Calculated properties

Calculations on rutile TiO2 with 2 Al for Ti and 1 O vacancy in 8 formula units (lowest arrangement found, (101) film clamped to the lattice of MoO2, space group P1, the ideal rutile cell's axes, single domain at 0 K and fixed strain) with r2SCAN+rVV10 with PBEsol's Born charges and ε∞ (remark: this method missed its lab check; the cell is polar, so this may be a frozen ferroelectric's response; r2SCAN+rVV10 missed a lab check of how strain shifts anatase's soft mode; undoped rutile TiO2 comes out much too soft) yield an induced out-of-plane polarisation at a field of 1 MV/cm, in the softer sense of 5.82 μC/cm² and a stored energy density at an out-of-plane field of 1 MV/cm in the softer direction of 2.89 J/cm³.
Calculations on reacted O3 (split into 3 × O (on Ta)) on bare cubic TaN(100), distorted (coverage 0.65 per nm²) with r2SCAN on r2SCAN+rVV10 geometries (remark: the thin slab distorts; the surface is metastable, as it has a lower form; other products may be lower) yield a work function after adsorption of 4.04 eV.
With vdW-DF2, we obtain for MeNH2 adsorbed on bare Co(0001) (non-dissociative adsorption, θ = 1.19 nm⁻²) (remark: the same calculation in r2SCAN+rVV10 missed its lab check) a binding energy to the surface (negative if bound) of -0.77 eV.
Calculations on a Zn atom (neighbours O at 1.85, 1.91 and 2.10 Å; nearest metal Zn at 2.73 Å; 1.89 Å from the defect) at an O vacancy (charge +1; the missing O was bonded to 1 In and 3 Zn; nearest metals Zn at 1.6 Å, Zn at 1.9 Å, In at 2.5 Å, Zn at 3.2 Å and Zn at 3.5 Å) in a-InGaZnO (In:Ga:Zn = 2:1:2) with r²SCAN (remark: a learned potential made the glass; this form is never the stable one in HSE06) yield a s-projected atomic spin population (PAW sphere) of 0.034 electrons, an α minus β p-electron population in the atom's PAW sphere of 0.040 electrons and an on-site d spin population (PAW sphere) of 0.015 electrons.
Calculations on B-doped wurtzite Al$_{0.75}$Sc$_{0.25}$N with B on 12.5% of cation sites (stress-free, Al$_{30}$Sc$_{12}$B$_{6}$N$_{48}$ SQS supercell, one configuration) with r²SCAN yield a clamped static relative permittivity perpendicular to the c axis of 10.58 and a c-axis static dielectric constant, strain-clamped of 13.97.
Calculations on gaseous MoCp(CO)(NO) (name: carbonyl(cyclopentadienyl)(nitrosyl)molybdenum) with ωB97M-V//ωB97X-D3(BJ) yield a Mo 4d contribution to the orbital from which the electron is removed in vertical ionisation of 70 %, a C 2p contribution to the orbital from which the electron is removed in vertical ionisation of 17 %, an O 2p contribution to the orbital from which the electron is removed in vertical ionisation of 9 % and a √⟨r²⟩ of the orbital emptied upon vertical ionization of 1.7 angstrom.
Calculations on Rh substituting for Ga (Rh$_{\mathrm{Ga}}$) in InGaZnO$_{4}$ (P2/m) (no cation disorder, net spin moment per supercell 2 μB in charge state 0 and 1 μB in charge state -1) with DD-r2SCAN (remark: such barriers missed their lab check, and real ones can be far lower) yield a classical barrier to electron trapping by the defect in charge state 0, from configuration-coordinate curves of 0.04 eV, a ΔE$_{b}$ for e⁻ capture (Marcus), initial charge state 0 of 0.04 eV and a Marcus barrier for hole capture in charge state -1 of 1.35 eV.
With LDA, we obtain for perovskite-phase SrTiO$_{3}$ with C occupying 1 of the Ti sites in 8 formula units (stress-free, space group P1, pseudocubic axes a ≤ b ≤ c) (remark: not checked against measurements; the cell is polar, so this may be a frozen ferroelectric's response; omits the quantum motion that keeps real SrTiO3 non-polar; includes local shifts around the defects) an ionic contribution to the polarization based on formal charges of 31.6 μC/cm².
Calculations on Se substituting for O (Se$_{\mathrm{O}}$) in B-Ta$_{2}$O$_{5}$ (C2/c) (8f site, 2-fold Ta coordination, ⟨d⟩ = 1.92 Å) with DD-RSH-CAM (remark: a further charge may be stable) yield a max. stable charge state q of 6 e and a lowest thermodynamically stable charge state of 0.00 e.
With r²SCAN, we obtain for an O atom (bonded to 2 In and 1 Zn; to 2 In and 2 Zn without the defect; 3.11 Å from the defect) at an O vacancy (charge 0; the missing O was bonded to 2 In and 1 Ga; nearest metals In at 1.5 Å, In at 1.6 Å, Ga at 2.9 Å, Ga at 3.1 Å and In at 3.4 Å) in a-InGaZnO (In:Ga:Zn = 3:1:2) (remark: not checked against measurements; a learned potential made the glass; it may ionize in a larger cell; includes a lasting rearrangement of the glass; with the core hole its sign may differ) an O 1s BE shift (initial state only) vs. mean O BE of the defect-free film of -0.58 eV and an O 1s BE shift (initial state only, same atom, defective minus pristine) of -0.36 eV.
With HSE06, we obtain for Yb-doped wurtzite AlN with Yb on 4.17% of cation sites (stress-free, Al$_{46}$Yb$_{2}$N$_{48}$ SQS supercell, one configuration) (remark: this method missed its lab check; 4f levels left out) a theoretical energy band gap (counting any defect levels) of 5.4 eV.
Calculations on a surface Co atom (bonded to 7 Si, and to Ti of the adsorbate; 0.4 Å below the adsorbate-free surface's top heavy atom) beside intact adsorbed TiCl4 on clean Si-Co-Si trilayer-terminated CoSi$_{2}$(111) (surface coverage 0.91 nm⁻²) with PBEsol ΔSCF on r2SCAN+rVV10 geometries (remark: its lab check passed, but had no case like this; at best metastable, as a reacted form is lower) yield an E$_{B}$(Co 2p3/2) − E$_{B}$(substrate Co 2p3/2) of 0.19 eV.